Calculated properties

MACE-MPA-0 (machine-learned potential) run on Ti3AlN4 [C2/m] finished: formation enthalpy = -1.57 eV/atom
LDA run on In4GaAsSb4 [R3m] (remark: doubtful: it includes the strain energy of another functional's geometry) finished: formation enthalpy = -0.06 eV/atom
MACE-MPA-0 (machine-learned potential) run on InAlN2 [P3m1] finished: formation enthalpy = -0.61 eV/atom
PET-MAD-S 1.6 (machine-learned potential) run on CdS (cadmium(II) sulfide) [P6_3mc], initial symmetry P63mc finished: formation enthalpy = -0.83 eV/atom; vs measured: CdS (greenockite, P63mc): formation enthalpy = -161.9 kJ/mol, or -0.839 eV/atom (298.15 K)
SCAN run on Ta3Si4C5Ge2 [Cm] (remark: doubtful: it includes the strain energy of another functional's geometry) finished: formation enthalpy = 0.18 eV/atom
TPSS run on Pd2Ni2SiGe3 [Pm] (remark: doubtful: it includes the strain energy of another functional's geometry) finished: formation enthalpy = -0.40 eV/atom
PBEsol run on Al2CS [P3m1] finished: formation enthalpy = -0.44 eV/atom
PBEsol run on HfVO4 [P2_1] (remark: doubtful: it includes the strain energy of another functional's geometry) finished: formation enthalpy = -2.94 eV/atom
PBE+U run on Mg8TbGdAu2 [Cmmm] finished: formation enthalpy = -0.34 eV/atom
r²SCAN run on In2AsSb [P-4m2] finished: formation enthalpy = -0.29 eV/atom
PBEsol run on In8P3As5 [Pm], Pm configuration, 50% heteroatomic pairs finished: formation enthalpy = -0.21 eV/atom
r2SCAN+rVV10 run on AuInSn [Cm] (remark: doubtful: it includes the strain energy of another functional's geometry) finished: formation enthalpy = -0.18 eV/atom
PET-MAD-S 1.6 (machine-learned potential) run on Zr3Ag3Hg2 [Pmm2] finished: formation enthalpy = -0.01 eV/atom
PBE run on Rb3Cl2Br [P-6m2] finished: formation enthalpy = -1.89 eV/atom
PET-OMat-S (machine-learned potential) run on Al3V3As8 [P-6] finished: formation enthalpy = 0.05 eV/atom
vdW-DF-cx run on PbCaRuO4 [I4mm] (remark: doubtful: it includes the strain energy of another functional's geometry) finished: formation enthalpy = -1.69 eV/atom